[MACE-MPA-0 (machine-learned potential)] MnHg2Ga2 (space group Fmmm) (remark: not the ground state): volume = 21.7 Å³ per atom
[GGA-PBEsol] TlAl2CAs (space group P4mm), (001) in-plane biaxial strain of +3%: lattice constant a = 3.960 Å, lattice constant c = 6.597 Å, density = 5.543 g/cm³, mean distance to the nearest neighbour = 2.289 Å, shortest distance from As to its first shell of neighbours = 2.521 Å, longest distance from As to its first shell of neighbours = 2.521 Å
[r2SCAN+rVV10] ZrTi2SiO8 (space group P-1) (remark: doubtful: it includes the strain energy of another functional's geometry): formation energy = -3.30 eV per atom
[r2SCAN+D3(BJ)] TaSnPt2Te8 (space group P2/m): density = 8.491 g/cm³, mean distance to the nearest neighbour = 2.752 Å, lattice constant a = 5.901 Å, lattice constant b = 8.193 Å, lattice constant c = 6.919 Å, β of the conventional cell = 90.07 °
[GGA-PBEsol] IrCo3GeSi3 (space group R3), +3% uniaxial strain along [11-20], other dimensions held: mean distance to the nearest neighbour = 2.348 Å, shortest distance from Co to its first shell of neighbours = 2.322 Å, longest distance from Co to its first shell of neighbours = 2.881 Å
[GGA-PBEsol] Ni4GeSi3 (space group Pm), (001) in-plane biaxial strain of -1%: lattice constant a = 5.129 Å, lattice constant b = 3.325 Å, lattice constant c = 5.648 Å, density = 6.752 g/cm³, mean distance to the nearest neighbour = 2.272 Å, shortest distance from Ge to its first shell of neighbours = 2.316 Å
[GGA-PBEsol] sodium scandium tetrafluoride (space group P-6), (11-20) in-plane biaxial strain of -1% (remark: doubtful): hole mass (harmonic mean over directions) = 5.772 m_e
[r²SCAN] Tl2InSbS4 (space group P-42c) (remark: doubtful: it includes the strain energy of another functional's geometry): energy relative to the I-42m order = 0.037 meV/atom
[GGA-PBE] LiNiO6Cl (space group P312), (11-20) in-plane biaxial strain of +2%: strain normal to the (11-20) plane = -0.741 %
[PBE+D3(BJ)] AsSbSTe2 (space group R3m): calculated band gap = 0.32 eV
[r²SCAN] CoSi (space group Fm-3m): density of states within about 0.2 eV of the Fermi level = 0.648 states/eV per atom, mean Fermi velocity = 4.949 10⁵ m/s, energy relative to the P213 structure = 792.4 meV/atom
[WC] MoAg (space group Cmmm), (010) in-plane biaxial strain of +2.4%: calculated band gap = 0.00 eV
[rVV10] manganese bismuth (space group P63/mmc): magnetic moment = 1.72 μB per atom; vs expt.: saturation moment per atom = 1.98 μB (NiAs type, annealed above 200 C)
[MACE-MPA-0 (machine-learned potential)] BaAl2ZrO6 (space group R32): volume = 11.2 Å³ per atom
[MACE-MPA-0+D3(BJ) (machine-learned potential)] Ga8Se5S3 (space group P3m1) (remark: without LO-TO splitting): highest zone-center phonon = 329 cm⁻¹
[GGA-PBEsol] HgPb3STe3 (space group Pmm2): shear modulus (Hill average) = 21.18 GPa, Young's modulus (Hill average) = 53.81 GPa
[SevenNet-0 (machine-learned potential)] MnCu2 (space group Pnma), +1.5% uniaxial strain along [100] (remark: doubtful: it relaxed to a cell whose proportions differ from the given one's by over 8%): volume = 12.8 Å³ per atom
[GGA-PBEsol] body-centered cubic platinum: density = 21.31 g/cm³, mean distance to the nearest neighbour = 2.703 Å, lattice constant a = 3.121 Å, shortest distance from Pt to another atom = 2.703 Å; vs expt.: Pt (cubic, Fm-3m): density = 21.5 g/cm³ (298 K)
[LDA] WMoS3Se (space group Cm), -1% biaxial strain in the (100) plane: calculated band gap = 0.73 eV
[LDA] rock-salt CsCl (space group Fm-3m): calculated band gap = 4.75 eV; vs expt.: CsCl (CsCl type, Pm-3m): band gap = 8.3 eV (mostly low-temperature values)
[GGA-PBE] NaP2BiSe6 (space group P21), -1% biaxial strain in the (001) plane: volume = 26.6 Å³ per atom
[PET-OMat-S+D3(BJ) (machine-learned potential)] antifluorite lithium sulfide: shear modulus (Hill average) = 36.42 GPa, Young's modulus (Hill average) = 86.75 GPa, elastic constant C11 = 92.36 GPa, elastic constant C12 = 24.00 GPa, elastic constant C44 = 37.99 GPa, Poisson's ratio (Hill average) = 0.191
[r2SCAN+rVV10] YSc2AlN4 (space group Cm): electron effective mass = 0.30 electron masses
[MACE-MPA-0 (machine-learned potential)] Zn2SnGeO6 (space group R3), (0001) in-plane biaxial strain of +1.5%: volume = 11.3 Å³ per atom